First-principles data

pyrrole adsorbed on amorphous SiO2 with 4.1 Si-CH3 per nm² (coverage 0.69 per nm², intact) was studied in RPBE-D3//r²SCAN+rVV10 (remark: not checked against measurements; one small patch, and a learned potential made the glass), where its adsorption energy (negative if bound) equals -0.65 eV. An O atom (in HMoO3; bonded to H and Mo; accepting an H bond from O, donating an H bond to O) of the adsorbed product of the step O-MoO2Cl* + H2O → O-MoO2(OH)* + HCl (earlier: MoO2Cl2 binds at O-H and loses Cl as HCl) on OH-terminated amorphous InGaZnO4 (6.9 OH nm⁻²) (adsorption density 0.86 nm⁻²) was studied in PBEsol ΔSCF on r²SCAN+rVV10 geometries (remark: its lab check passed, but had no case like this; one small patch, and a learned potential made the glass; the surface is metastable, as it has a lower form; the product may have lower forms), where its core-level O 1s binding energy (from the vacuum level of the adsorbate-free surface, calibrated to one measured line) equals 536.44 eV and its core-level O 1s binding-energy shift (relative to the substrate's own line) equals 1.80 eV. The reaction N-AlMeCl* + NH3 → N-AlCl(NH2)* + CH4 (co-reactant's ligand exchange; following N-H* + AlMe2Cl → N-AlMeCl* + CH4; the grafted Al is bonded to one N and two NH2 of the surface) on β-Si3N4(0001) with 6.0 surface NH2 and 6.0 surface NH species per square nanometre (cell cross-section 1.50 nm² parallel to the surface) was studied in transition-state theory on ωB97M-V//r²SCAN+rVV10 with a CCSD(T) cluster correction (remark: r2SCAN+rVV10 missed its lab check on barriers), where its log10 of the rate of crossing the barrier in s⁻¹ (from the gas at 1 Torr, per free site, 100 °C) equals -12.6, its log10 of the rate of crossing the barrier in s⁻¹ (from the gas at 1 Torr, per free site, 200 °C) equals -9.2, its log10 of the rate of crossing the barrier in s⁻¹ (from the gas at 1 Torr, per free site, 300 °C) equals -7.0, its log10 of the rate of crossing the barrier in s⁻¹ (from the gas at 1 Torr, per free site, 400 °C) equals -5.4, its log10 of the rate constant of crossing the barrier in s⁻¹ (from the adsorbed state, 100 °C) equals -7.6 and its log10 of the rate constant of crossing the barrier in s⁻¹ (from the adsorbed state, 200 °C) equals -3.3. Within r2SCAN, Si on Hf's site next to interstitial Cu in monoclinic HfO2 (space group P21/c) (charge +1, C1 symmetry, atom: the defect's Si, with 5 O and 1 Cu as neighbours) (remark: the structure may be metastable in r2SCAN) is found to have an on-site force constant (stiffest axis, with all other atoms held) of 35.6 eV/Å², an on-site force constant (middle axis, with all other atoms held) of 26.3 eV/Å² and an on-site force constant (softest axis, with all other atoms held) of 14.3 eV/Å².